First-principles data

diamond cubic silicon (Fd-3m, no. 227), V_{Si}-S_{Si} associate, charge -1, spin 1/2, about Cs symmetry, nucleus: Si with 4 Si at 2.36 Å, 4.09 Å from the atom with the most spin, mean of 2 alike | PBEsol on HSE06 geometries (remark: not a gapped ground state in this method; sensitive to the k-mesh) | Voronoi atomic spin population ρ: 0.010 electrons
3C-silicon carbide (F-43m, no. 216), V_{Si}-V_{C} associate, 3C polytype, charge +1, spin 3/2, about C3v symmetry, nucleus: Si with 4 C at 1.85 to 1.89 Å, 1.85 Å from the atom with the most spin, mean of 3 alike | r2SCAN on HSE06 geometries (remark: a state with opposed spins is lower; not HSE06's ground state) | Voronoi atomic spin population ρ: 0.006 electrons
beta-silicon nitride (P63/m, no. 176), Zn_{Si}, charge 0, spin 1, about Cs symmetry, nucleus: Si with 4 N at 1.66 to 1.76 Å, 3.52 Å from the atom with the most spin, mean of 2 alike | DD-PBE0 on HSE06 geometries | Voronoi atomic spin population ρ: 0.001 electrons
HfZrO4 (Pc), La on Hf's site, polar orthorhombic phase, Hf and Zr in alternate (001) planes, charge 0, spin 1/2, about C1 symmetry, nucleus: La with 8 O at 2.22 to 3.03 Å, part of the defect, 4.7 Å from the atom with the most spin | PBEsol on HSE06 geometries (remark: a lower, rearranged state exists; the defect's images may have set the spin's place) | Voronoi atomic spin population ρ: 0.013 electrons
monoclinic HfO2 (P21/c), Cr on Hf's site, charge -2, spin 2, about C1 symmetry, nucleus: Hf with 7 O at 2.04 to 2.28 Å, 3.48 Å from the atom with the most spin, mean of 2 alike | DD-PBE0 on HSE06 geometries | Voronoi atomic spin population ρ: 0.004 electrons
zincblende SiGe (F-43m, no. 216), V_{Ge}, an ordered alloy, charge -1, spin 1/2, about Cs symmetry, nucleus: Ge with 4 Si at 2.40 to 2.42 Å, 6.26 Å from the atom with the most spin | DFT-HSE06 (remark: a lower, rearranged state exists; the state is in doubt; the ground state is unsure) | Voronoi atomic spin population ρ: 0.014 electrons | s contribution to the site's PAW-sphere spin magnetisation: 0.001 electrons | p-projected spin magnetization within the atom's PAW sphere: 0.008 electrons | d-orbital spin population in the atom's PAW sphere: 0.001 electrons
α-quartz silica, C_{Si}, charge +1, spin 1/2, about C1 symmetry, nucleus: Si with 4 O at 1.60 to 1.66 Å, 1.66 Å from the atom with the most spin | DFT-HSE06 | Voronoi atomic spin population ρ: -0.003 electrons | s contribution to the site's PAW-sphere spin magnetisation: -0.004 electrons | p-projected spin magnetization within the atom's PAW sphere: -0.009 electrons | d-orbital spin population in the atom's PAW sphere: 0.003 electrons
alpha-Al2O3 (R-3c), Sn on Al's site, charge 0, spin 1/2, about C3 symmetry, nucleus: Sn with 6 O at 2.07 to 2.21 Å, part of the defect and with the most spin | DFT-HSE06 (remark: this charge is never the stable one) | Voronoi atomic spin population ρ: 0.403 electrons | s contribution to the site's PAW-sphere spin magnetisation: 0.497 electrons | p-projected spin magnetization within the atom's PAW sphere: 0.017 electrons | d-orbital spin population in the atom's PAW sphere: 0.002 electrons | f-projected spin magnetization within the atom's PAW sphere: 0.014 electrons
cassiterite (tin dioxide), V_{Sn}, charge -2, spin 1, about Ci symmetry, nucleus: Sn with 6 O at 2.06 to 2.08 Å, 3.57 Å from the atom with the most spin, mean of 2 alike | PBEsol on HSE06 geometries (remark: this charge is never the stable one) | Voronoi atomic spin population ρ: -0.001 electrons
3C-gallium phosphide, Ga_{i}, charge +2, spin 1/2, about Td symmetry, nucleus: P with 4 Ga at 2.34 to 2.37 Å, 5.96 Å from the atom with the most spin, mean of 12 alike | DD-PBE0 on HSE06 geometries | Voronoi atomic spin population ρ: 0.010 electrons
HfSiO4 (I41/amd), B on Si's site, charge 0, spin 1/2, about Cs symmetry, nucleus: Hf with 8 O at 2.06 to 2.30 Å, 2.3 Å from the atom with the most spin | PBEsol on HSE06 geometries | Voronoi atomic spin population ρ: -0.006 electrons
wurtzite GaN (P63mc), interstitial F, charge 0, spin 1/2, about Cs symmetry, nucleus: F with 1 Ga at 1.87 Å and 1 N at 2.14 Å, part of the defect, 2.14 Å from the atom with the most spin | r2SCAN on HSE06 geometries (remark: this charge is never the stable one) | Voronoi atomic spin population ρ: 0.077 electrons
hexagonal lanthanum oxide (P-3m1, no. 164), V_{O}-V_{O} associate, charge -2, spin 1, on the O site with 6 La at a mean 2.73 Å and the O site with 4 La at a mean 2.39 Å, about Cs symmetry, nucleus: La with 6 O at 2.35 to 2.77 Å, 3.74 Å from the atom with the most spin | DFT-HSE06 | Voronoi atomic spin population ρ: 0.113 electrons | s contribution to the site's PAW-sphere spin magnetisation: 0.003 electrons | p-projected spin magnetization within the atom's PAW sphere: 0.006 electrons | d-orbital spin population in the atom's PAW sphere: 0.026 electrons | f-projected spin magnetization within the atom's PAW sphere: 0.011 electrons
sinoite (disilicon dinitride oxide), Fe_{Si}, charge 0, spin 2, about C1 symmetry, nucleus: Si with 1 O at 1.61 Å and 3 N at 1.72 to 1.73 Å, 3.01 Å from the atom with the most spin | DFT-HSE06 | Voronoi atomic spin population ρ: 0.013 electrons | s contribution to the site's PAW-sphere spin magnetisation: 0.003 electrons | p-projected spin magnetization within the atom's PAW sphere: 0.007 electrons | d-orbital spin population in the atom's PAW sphere: 0.002 electrons
wurtzite aluminum nitride (P63mc, no. 186), Al_{N}, charge 0, spin 1, about C3v symmetry, nucleus: N with 4 Al at 1.87 to 1.92 Å, 3.17 Å from the atom with the most spin, mean of 6 alike | r2SCAN on HSE06 geometries | Voronoi atomic spin population ρ: 0.064 electrons
cubic gallium arsenide, F_{As}, charge +1, spin 1/2, about Cs symmetry, nucleus: Ga with 3 As at 2.45 to 2.48 Å, with the most spin | DD-PBE0 on HSE06 geometries (remark: this charge is never the stable one) | Voronoi atomic spin population ρ: 0.360 electrons
monoclinic zirconia (P21/c, no. 14), Cl_{O}, charge 0, spin 1/2, on the O site with 3 Zr at a mean 2.09 Å, about C1 symmetry, nucleus: Zr with 7 O at 2.06 to 2.30 Å, 3.3 Å from the atom with the most spin | PBEsol on HSE06 geometries | Voronoi atomic spin population ρ: 0.028 electrons